Computed values

r2SCAN+U gives Ca2Mo3O8 (space group P63mc) a root mean square atomic displacement (Ca, ∥ c, 298 K) of 0.095 Å, a u<sub>rms</sub> of Ca perpendicular to c at 298 K of 0.085 Å, a root mean square atomic displacement (Mo, ∥ c, 298 K) of 0.087 Å, a u<sub>rms</sub> of Mo perpendicular to c at 298 K of 0.066 Å, a root mean square atomic displacement (O, ∥ c, 298 K) of 0.102 Å and a u<sub>rms</sub> of O perpendicular to c at 298 K of 0.084 Å. r2SCAN+U predicts that O<sub>4</sub>TaV (space group P2<sub>1</sub>/c) has an rms vibrational amplitude of O in the a direction at 298 K of 0.072 Å, a root-mean-square displacement of oxygen atoms along b at 298 K of 0.075 Å and a root mean square atomic displacement (O, ∥ c, 298 K) of 0.073 Å. r2SCAN gives La<sub>5</sub>O<sub>12</sub>Pt<sub>2</sub> (space group C2/m) an rms vibrational amplitude of O in the a direction at 298 K of 0.083 Å, a root-mean-square displacement of oxygen atoms along b at 298 K of 0.079 Å and a root mean square atomic displacement (O, ∥ c, 298 K) of 0.086 Å. r2SCAN predicts that ErTaO4 (space group C2/c) has an rms vibrational amplitude of O in the a direction at 298 K of 0.076 Å, a root-mean-square displacement of oxygen atoms along b at 298 K of 0.074 Å and a root mean square atomic displacement (O, ∥ c, 298 K) of 0.077 Å.